DFT results

With DFT-r2SCAN, we obtain for an In atom (bonded to 3 O and 1 H; to 5 O without the defect; 1.85 Å from the defect) at an O vacancy holding one H (charge -1; as H on metal; the missing O was bonded to 1 In and 2 Ga; nearest metals Ga at 1.7 Å, In at 2.0 Å, Ga at 3.0 Å, Ga at 3.5 Å and Ga at 3.5 Å) in amorphous In-Ga-O with In:Ga = 1:1 (remark: not checked against measurements; a learned potential made the glass; it may ionize in a larger cell; metals trap two of the electrons, and in HSE06 such forms are almost never as stable as charge +1; includes a lasting rearrangement of the glass; without the cell's charged background, about 0.2 eV higher per unit of positive charge; with the core hole its sign may differ) an initial-state In 1s core-level binding energy shift relative to the In average in the defect-free film of 0.89 eV and an initial-state indium 1s core-electron binding energy minus that of the same atom without the defect of 0.70 eV.

Calculations on a surface Si atom (bonded to O and 2 C, and to N of the adsorbate; 1.5 Å below the adsorbate-free surface's top heavy atom) beside reacted NH (turned into CH4N (with CH3 from the slab, on Si)) on (101) surface of α-cristobalite SiO2 bearing 2.4 trimethylsiloxy and 2.4 OH groups per square nanometer (adsorbed at an areal density of 0.61/nm²) with r²SCAN+rVV10 (remark: one of several forms of this termination; other products may be lower) yield a d(Si–O) of 1.64 Å, a smallest bond length d(Si–C) of 1.85 Å, a longest Si–C bond of 1.86 Å and a Si–N bond length to the adsorbate of 1.75 Å.

Calculations on SiH2CH3 adsorbed on Si-terminated tetragonal MoSi2(112) precovered with 3.6 (Cp) per nm² (A = 1.65 nm²) with r²SCAN+rVV10//rev-vdW-DF2 (remark: the same calculation in rev-vdW-DF2 missed its lab check on clean surfaces; the layer rearranges into a higher form than its reference, and a lower one may exist; the search may have missed a lower arrangement of the layer) yield a ΔEf (vs. CH4(g), SiH4(g), H2(g)) of -0.01 eV.

With DFT-HSE06, we obtain for substitutional Si on the B site complexed with a vacant B site in cubic BAs (ground-state structure at each charge state q) (remark: not checked against measurements) a trap level Et − Ev (−/2−) of 1.23 eV, a pressure coefficient of the (-1/-2) charge transition level with respect to the valence band edge of 2 meV/GPa and a pressure coefficient of EC − ε(-1/-2) of -8 meV/GPa.

Calculations on Ca substituting for Os at the I2 intrinsic stacking fault on (0001) in hexagonal Os [P6_3/mmc] with PBEsol on r²SCAN geometries (remark: not checked against measurements; the reference site may not be converged) yield a segregation energy at the site closest to the fault plane (negative = bound) of -1.087 eV.

With TASK, we obtain for S on N's site with added H near the interface of Al2O3 on GaN(0001) (4.1 Å into the GaN from interface 1, the Ga face, (0001), of GaN against Al2O3) (remark: one site in one model; one charge is only metastable; its depth differs with its charge; the same calculation in HSE06 missed its lab check) an ε(+2/+1) − E_VBM, GaN of 3.81 eV.

Calculations on polar Pca2₁ HfO2 containing Sr on 6.25% of cation sites together with compensating O-site vacancies on 3.12% of O sites (epitaxially strained to the (001) plane of the polar phase at 0% biaxial strain, in its own lowest-energy orientation, single Hf30Sr2O62 SQS) with HSE06 on r²SCAN+rVV10 geometries (remark: not checked against measurements) yield an energy above the polar Pca2_1 film of 0.0 meV per formula unit.

With DFT-HSE06, we obtain for interstitial Ar in wurtzite BeO [P63mc] (with the pure elements as reservoirs) (remark: a lower state may be missing; the guest may have taken a host atom's site; not checked against measurements) an E_f(q = +2, EF = E_VBM) of 6.11 eV.

Calculations on Y on Al's site next to Zn on Al's site in alpha-Al2O3 [R-3c] (charge +1, spin 1, about C1 symmetry, nucleus: Y with 8 O at 2.07 to 3.03 Å, part of the defect, 3.09 Å from the atom with the most spin) with DFT-HSE06 (remark: the isotropic part lacks core polarization) yield an isotropic part of the ⁸⁹Y hyperfine tensor of -5.57 MHz and an anisotropic ⁸⁹Y hyperfine parameter b (A∥ = a + 2b) of -1.58 MHz.

With HSE06 (relaxed in HSE06), we obtain for the chlorine-on-oxygen substitutional defect in InGaZnO4 (amorphous, 270 K/ps cooling) (remark: a learned potential made the glass; not checked against measurements; a lower hop is often missed; one hop doesn't show how mobile it is; the sites that gave a value needn't be typical) a site-to-site standard deviation of the lowest single-hop migration barrier of Cl in charge state +1 of 0.75 eV.

Calculations on an O atom (bonded to 2 Si at 1.59 to 1.60 Å with an angle of 155°; 2.5 Å from the defect's centre; 2.1 Å into the amorphous SiO2 from the interface) at interstitial H (charge -1; 4.1 Å into the amorphous SiO2 from the interface) in a stack of (001)-oriented monoclinic HfO2 on amorphous SiO2 with PBEsol ΔSCF on HSE06 geometries (remark: atoms' shifts narrowly missed their lab check; one small model of the interface; includes this model's interface dipole) yield an O 1s BE shift vs. the mean BE inside defect-free m-HfO2 of 0.99 eV, an O 1s core-level shift in the initial-state approximation, referenced to the average over interior sites of defect-free m-HfO2 of -0.53 eV and a total minus initial-state O 1s binding-energy shift, both referenced to the average inside monoclinic HfO2 without the defect of 1.52 eV.

Calculations on the reaction Ir(C2H4)2(acac)* → Ir(C2H4)2* + acac* on Ir(211) precovered with 4.4 Al per nm² (1.82 nm² cell, acac: acetylacetonate) with RPBE//rev-vdW-DF2 (remark: the barrier may be far too high, as the path may not begin at the reactant's lowest pose; no saddle was found on the path; the clean surface's value is doubtful) yield a change in energy of the proposed path's highest point on going from the clean to the covered surface, both measured from the gas of -0.04 eV.